DFT (PBEsol) predicts that Cu₂AgAlNi₁₂ [No. 2] has a near-Fermi-level density of states (DOS, window half-width ≈ 0.4 eV) of 1.299 states/eV per atom, a degree of spin polarisation around E_F of -41.63 % and a max. atomic spin moment m_s of 0.484 μB.
r2SCAN meta-GGA gives VAu [Pm-3m] (remark: doubtful: two programs disagree under PBEsol) a relative energy vs. the P21/m polymorph of 15.64 meV/atom.
DFT (PBEsol) predicts that Pd₈Mn [No. 139] (spins antiparallel between neighbouring (101) planes) has a theoretical density of 11.59 g cm⁻³ and an average distance from each atom to its closest neighbor of 2.704 Å.
DFT (PBEsol) gives AuCuCs₂Cl₂Br₄ [No. 139] (under uniaxial strain of -1% in the [100] direction) (remark: doubtful) an orientationally averaged effective hole mass (harmonic average) of 0.275 m₀.
r2SCAN meta-GGA gives AuPtF₆ [No. 148] (external pressure of 4 GPa) (remark: doubtful: a missing or small moment may come from starting with too little spin, or none) a near-Fermi-level density of states (DOS, window half-width ≈ 0.2 eV) of 1.201 states/eV per atom.
HSE06 hybrid DFT gives KHTeO₃ [No. 2] a calculated smallest direct gap of 4.789 eV.
LAK predicts that PbNiC2O6 [R-3m] (at 5 GPa) has an orientationally averaged effective hole mass (harmonic average) of 3.179 m₀ and a max. atomic spin moment m_s of 1.748 μB.
PBEsol+DMFT gives SnCuMn₂S₄ [No. 121] a calculated E_g of 0.00 eV.
In the lab, Ag1.5Cu0.5Se (alloy, fcc, Fm-3m) shows a density of 7.9 g/cm³ (573 K, X-ray diffraction). r2SCAN meta-GGA predicts that CuAg₃Se₂ [No. 72] has a theoretical density of 7.411 g cm⁻³, an average distance from each atom to its closest neighbor of 2.488 Å, an a of 4.735 Å, a unit cell dimension b of 12.92 Å, a lattice constant c of 7.988 Å and a shortest interatomic distance involving Ag of 2.551 Å.
rVV10 predicts that MnSnSe4 [P2/m] (spins up-up-down-down) has an average distance from each atom to its closest neighbor of 2.570 Å.
DFT (PBEsol) predicts that AlLiC₄N₄ [No. 215] has a bulk elastic modulus of 25 GPa.
TASK gives rutile SnO2 [P42/mnm] (-1.5% biaxial strain in the (100) plane) an orientationally averaged effective hole mass (harmonic average) of 1.381 m₀.
r2SCAN meta-GGA predicts that Ca₄TeSF₄ [No. 65] has a distance from calcium to the furthest atom in its first coordination sphere of 2.329 Å.
DFT (PBEsol) gives Sc4SnC2Se [P-6m2] a formation energy from the elements of -1.00 eV/atom.
In experiments on Li3N (P6/mmm), the formation enthalpy is -164.6 kJ/mol (298 K). r2SCAN meta-GGA predicts that α-lithium nitride has a formation energy from the elements of -0.49 eV/atom.
MACE-MPA-0 (machine-learned potential) predicts that K2Mg2SbBi [Pmma] has an energy difference ΔE with respect to the P4mm ordered configuration of 2.593 meV/atom.
Experiment gives unstrained Ba3V2O8 (rhombohedral, R-3m) an optical gap of 4.0 eV (fundamental absorption boundary, optical absorption). HSE06 hybrid DFT gives palmierite-type barium orthovanadate (under uniaxial strain of +1% in the [1-100] direction) a calculated E_g of 5.32 eV.
r2SCAN+SOC gives Pd₆AlTe [No. 123] a near-Fermi-level density of states (DOS, window half-width ≈ 0.2 eV) of 0.514 states/eV per atom.
vdW-DF-cx gives CuMn₄V₅ [No. 123] (at the lattice parameters of Ti₅Mn₄Cu) a calculated E_g of 0.00 eV.
MACE-MPA-0 (machine-learned potential) gives SnZnCu₂STe₃ [No. 8] a formation energy from the elements of -0.29 eV/atom.
r2SCAN meta-GGA predicts that tin carbide [No. 166] has a near-Fermi-level density of states (DOS, window half-width ≈ 0.2 eV) of 0.086 states/eV per atom.
DFT (PBEsol) predicts that a 2D sheet of copper(II) chloride (+1.2% in-plane uniaxial strain perpendicular to the shortest lattice vector) has a net magnetic moment μ of 0.32 Bohr magnetons per atom.
r2SCAN meta-GGA gives perovskite yttrium chromite (under uniaxial strain of +1.6% in the [100] direction) (remark: not the ground state) a mean atomic volume of 11.0 Å³ per atom.
DFT (PBEsol) gives Si₂CGe [No. 35] (under uniaxial strain of +3% in the [001] direction) a near-Fermi-level density of states (DOS, window half-width ≈ 0.4 eV) of 0.084 states/eV per atom, a total energy per atom referenced to zero strain of 6.074 meV/atom and an applied uniaxial stress (σ > 0 for tension) of 4.578 GPa.